Calculated properties

When a (1-11)-oriented surface of lead zirconium oxide (Pb5Zr5O14) (P1) is calculated with r2SCAN+U+rVV10, the γ_surf is 1.03 J m⁻².
When intermetallic La3Cu4 (Cmcm) is calculated with r2SCAN, the theoretical density is 7.25 g/cc, the formation energy with respect to competing phases is 38 meV/atom, the atomisation energy per atom is 4.05 eV per atom and the D(E_F) is 0.82 per eV per atom.
When Cu3Te2Se (Imm2) is calculated with r2SCAN+rVV10, the mean atomic volume is 22.8 Å3/atom.
When titanium tungsten carbide (Ti4WC5) (R-3m) is calculated with r2SCAN, the K_0 is 287 GPa.
We ran r2SCAN on HfTaB4 (P6/mmm) and found that its theoretical density is 11.78 g/cc, its formation energy with respect to competing phases is 21 meV/atom, its atomisation energy per atom is 7.40 eV per atom and its D(E_F) is 0.20 per eV per atom.
When the (21-34) surface of Ca3UO6 (R-3) is calculated with r2SCAN, the γ_surf is 1.07 J m⁻².
We ran r2SCAN on intermetallic NbPt2Zn (I4/mmm) (remark: the magnetic order is undecided) and found that its magnetic moment is 0.18 Bohr magnetons per atom.
When TeS2 (R-3m) is calculated with r2SCAN+D3, the theoretical ΔE (lowest direct gap − fundamental gap, free-standing 1L) is 0.73 eV, the ionisation energy of a free-standing layer is 6.20 eV, the ΔE_vac across an isolated layer is 0.00 eV, the theoretical band gap shift of the free-standing single layer relative to the bulk is 0.27 eV and the net magnetic moment per unit area of a freestanding monolayer is 0 μB per nm².
When CaBe2Ge2-type LaNi2As2 (112) is calculated with RPBE, the hydrogen adsorption energy calculated with the RPBE functional is -0.21 eV, the chlorine adsorption energy calculated with the RPBE functional is -1.47 eV and the ΔE_H* − ΔE_Cl* (RPBE) is 1.26 eV.
We ran G₀W₀@r2SCAN on zinc selenide (ZnSe) and found that its theoretical E_g^G₀W₀ is 2.81 eV. As measured, it has a band gap of 2.7 eV (zincblende, 298 K).
We ran r2SCAN on LiWRu2 (Fm-3m) and found that its theoretical density is 12.07 g/cc, its formation energy with respect to competing phases is -22 meV/atom, its atomisation energy per atom is 5.59 eV per atom and its D(E_F) is 0.67 per eV per atom.
When a (101)-oriented surface of calcium indium nitride (Ca4In2N) (I41/amd) is calculated with r2SCAN, the adsorption energy of intact N2 (r²SCAN) is -0.54 eV.
When rhodium indium tin boride (Rh6In3Sn2B2) (P-62m) is calculated with r2SCAN, the mean atomic volume is 16.1 Å3/atom.
We ran r2SCAN on the (001) surface of MgSeO3 (C2/c) and found that its γ_surf is 0.48 J m⁻².
We ran r2SCAN on neodymium gallium telluride (NdGaTe2) (P21/m) and found that its theoretical density is 6.78 g/cc and its formation energy with respect to competing phases is 40 meV/atom.
When intermetallic CoNi6Al (Fm-3m) (elements: metals) is calculated with r2SCAN, the E_form of the lowest-energy stoichiometric antisite pair is -0.08 eV.
When palladium rhodium telluride (PdRh2Te6) (C2/m) is calculated with r2SCAN, the K_0 is 49 GPa.
We ran r2SCAN on orthorhombic LaRhO3 and found that its high-frequency dielectric constant ε_∞ (r2SCAN) is 9.74.
We ran r2SCAN+rVV10, against HSE06's band edges on H in an interstitial position (H_i) in Ga4SnSb2Te (I-42m) and found that its depth of the deepest CTL from the closest band edge is 0.37 eV, its donor ionisation energy (E_C − E_D) is 0.37 eV, its acceptor transition level relative to the valence band maximum is 0.41 eV and its formation energy of H_i⁺ at the VBM is 1.30 eV.
When CuAu-ordered InGaSb2 is calculated with r2SCAN, the theoretical density is 5.56 g/cc, the formation energy with respect to competing phases is 18 meV/atom, the atomisation energy per atom is 2.81 eV per atom and the D(E_F) is 0.00 per eV per atom.
We ran a fit to the RPA's screening (on r2SCAN's bands) on silver cadmium tin telluride (Ag2CdSnTe4) (I-42m) and found that its inverse screening length is 1.13 Å⁻¹.
We ran r2SCAN+rVV10 on CdGaSbS (Pca21) and found that its theoretical density is 5.25 g/cc, its formation energy with respect to competing phases is 29 meV/atom and its atomisation energy per atom is 3.01 eV per atom.
We ran r2SCAN on N in an interstitial position (N_i) in platinum arsenide (PtAs) (P-3m1) and found that its interstitial nitrogen binding energy is -2.81 eV, its volume occupied by a single inserted N atom is 10.7 Å³ and its total magnetic moment of the cell with one extra N atom relative to the pristine cell is 0.00 Bohr magnetons.
When Mg2GaPN4 (Pmn21) is calculated with r2SCAN, the m_e* is 0.33 m_e.
We ran r2SCAN on lead germanide (PbGe7) (P-43m) and found that its enthalpy of formation is 0.11 eV per atom.
When vanadium replacing Zn in zinc tantalum oxide (Zn4Ta2O9) (P-3c1) is calculated with the study of a defect (r2SCAN, against HSE06's band edges), the defect formation energy at mid-gap under the most favorable growth conditions is -0.48 eV.
When Al31Si16SbTe16 (P2) is calculated with HSEsol, the enthalpy of formation is -0.17 eV per atom.
When a (130)-oriented surface of thulium aluminum silicide (TmAlSi) (Cmcm) is calculated with r2SCAN, the work function is 4.02 eV.
When α-cristobalite SiO2 (P41212) is calculated with r2SCAN, the depth of the hole polaron level is 1.87 eV, the self-trapping energy E_ST of a hole is 0.60 eV and the STH level depth on oxygen is 1.87 eV.
When Er2MoO6 (C2/c) is calculated with HSE06, the theoretical density is 7.84 g/cc and the formation energy with respect to competing phases is -17 meV/atom.
When intermetallic Mn4FeGa (10-1) (C2/m) is calculated with r2SCAN, the γ_surf is 1.92 J m⁻².
We ran HSE06 on LaCuOTe (P4/nmm) and found that its theoretical electronic band gap is 2.29 eV. As measured, LaCuOTe (P4/nmm) has a band gap of 2.4 eV (indirect).